First-principles data

Ca2Rh in Fm-3m, no. 225 | DFT-PBEsol | average DOS within approximately ±0.4 eV of the Fermi level: 0.616 states/eV per atom